Computed values

Heusler MnIr$_2$Al; r2SCAN; cell volume per atom 13.7 A^3/atom
K$_2$ZrWO$_6$ (Fm-3m); LAK; cell volume per atom 13.3 A^3/atom
Pb2Fe2OS2F2 (I4/mmm), -3% biaxial strain in the (001) plane; r2SCAN; cell volume per atom 16.0 A^3/atom
BaC$_2$ (C2/c); r2SCAN (remark: doubtful: the cell isn't fully relaxed); cell volume per atom 23.5 A^3/atom
NbRuBi (F-43m); LDA; cell volume per atom 19.7 A^3/atom
NaLa$_2$TaS$_4$O$_2$ (P1); BLYP; cell volume per atom 23.0 A^3/atom
MgZnRh$_2$N$_2$ (P4/mmm); WC; cell volume per atom 11.9 A^3/atom
Ru$_2$Cu (P6$_3$/mmc); r2SCAN; cell volume per atom 13.2 A^3/atom
LaMn2AlGaSi (P4mm); LDA; cell volume per atom 16.8 A^3/atom
ScHfSn (P4/nmm); HSEsol+SOC; cell volume per atom 22.7 A^3/atom
LuTaSe$_4$ (P2/c); r2SCAN; cell volume per atom 24.5 A^3/atom
HfVI$_6$ (P-31m); LDA (remark: not the ground state); cell volume per atom 33.4 A^3/atom